Calculated properties

cesium bismuth hafnium oxide (CsBiHf2O6) (No. 25) by DFT-r2SCAN → formation energy -2.81 eV/atom
strontium niobium molybdenum oxide (Sr2NbMoO6) (No. 87) by DFT-r2SCAN → density 5.89 g/cm³, cohesive energy 6.19 eV/atom
calcium vanadium oxide (CaVO3) (No. 15) by r2SCAN+U → largest atomic moment 0.75 μB, magnetisation 0.00 T, lead of parallel spins over the best other order -18 meV per magnetic atom
calcium samarium chromium oxide (CaSmCrO4) (No. 36) by r2SCAN+U (remark: 4f moments left out) → magnetic moment 0.00 μB/atom
Tl3MnO4 (P63) by r2SCAN+U → density 7.25 g/cm³, energy above competing phases 54 meV/atom
KTcO(AsO4) (No. 15) by DFT-HSE06 → volume 13.3 Å³/atom
TlSiBO4 (No. 148) by DFT-PBE → density 4.55 g/cm³, energy above competing phases 22 meV/atom, cohesive energy 5.84 eV/atom
Cs2RbMnCl6 (I4/m) by r2SCAN+rVV10 → density 3.26 g/cm³, energy above competing phases 26 meV/atom, cohesive energy 3.38 eV/atom
LiGdCu2Sb2 (P-3m1) by DFT-r2SCAN → formation energy -0.62 eV/atom
FeS (P42/mnm) by DFT-r2SCAN → magnetic moment 0.00 μB/atom
BaBiCuS3 (Cmcm) by r2SCAN+rVV10 → bulk modulus 57 GPa
hafnium nickel iridium hydride (Hf2NiIrH2) (No. 2) by DFT-r2SCAN → volume 12.1 Å³/atom
Co3B (Pnma) by DFT-PBE → calculated band gap 0.00 eV [experiment: band gap 0 eV (a metal, no gap)]
cesium niobium technetium selenide (Cs2Nb3Tc3Se6) (No. 174) by r2SCAN+rVV10 → formation energy -0.96 eV/atom
FeCo3 (Fm-3m) by DFT-r2SCAN → density 8.64 g/cm³, energy above competing phases 29 meV/atom, cohesive energy 4.79 eV/atom, states at Fermi level 0.89 per eV per atom
AgBrCl (C2/m) by HSEsol → magnetic moment 0.00 μB/atom